Calculated properties

[LAK ΔSCF on r²SCAN geometries] sandwich of non-crystalline SiO₂ between TaN(001) slabs (oxygen content raised by 4.0 atoms per nm²), O atom (bonded to 1 Si at 1.66 Å and 1 Ta at 1.92 Å with an angle of 141°; 2.7 Å from the defect's centre; 2.2 Å into the amorphous SiO2 from the electrode's outer plane) at interstitial N (2.0 Å into the amorphous SiO2 from the electrode's outer plane) in a stack (remark: atoms' shifts narrowly missed their lab check; one small model of the interface; atoms move off their sites; the shift's zero is unsure by a few tenths of an eV): O 1s BE shift (reference: mean peak position in defect-free amorphous SiO₂, 3–5.5 Å from the metal) = -1.97 eV
[a mean-field microkinetic model on r²SCAN+rVV10//rev-vdW-DF2 (worse than guessing on published processes)] thermal ALD of MoSi2 on Si-terminated hexagonal MoSi2(10-11) from MoCl4, then SiH3Cl, doses: 10 Pa for 2 s then 100 Pa for 10 s, with 5 s purges (remark: this model missed its lab check; some by-products' volatility is assumed; saturation is unsure, as dense layers rebuild the surface; self-limited growth): net growth per cycle of molybdenum at a deposition temperature of 300 °C = 4.7 atoms/nm², net growth per cycle of silicon at a deposition temperature of 300 °C = 9.4 atoms/nm²
[r2SCAN] amorphous multicomponent oxide with In, Ga and Zn cations in a mole ratio of 10:1:1, O atom (bonded to 4 In; 3.36 Å from the defect) at an O vacancy holding two H (charge +2; as one H on metal and a hydroxyl; the missing O was bonded to 2 Ga and 1 Zn; nearest metals Ga at 1.8 Å, Zn at 1.9 Å, Ga at 2.8 Å, Ga at 3.2 Å and In at 3.5 Å) (remark: such values missed their lab check; a learned potential made the glass; the sign means little, as η is near 1): ¹⁷O quadrupole coupling constant (C_Q) = 1.66 MHz, electric-field-gradient (EFG) asymmetry η = 0.92
[r²SCAN+rVV10] MgSiO₃ glass, reaction Mg-O + H2 → Mg-H + H-O of one molecule with one Mg-O bond, for one 2.03 Å bond chosen as representative, with 5 O around the Mg under attack and 1 Si plus 2 Mg around the leaving O, at 121° and 124° to the bond (remark: barely checked against measurements; a learned potential made the glass; other bonds change too; probably about 0.2 eV too low, to judge by coupled cluster on molecules; the search is unsure in glasses with a metal): reaction barrier measured from the free molecule and the empty glass = 2.21 eV, ΔE‡ relative to the molecule's lowest minimum beside the bond = 1.90 eV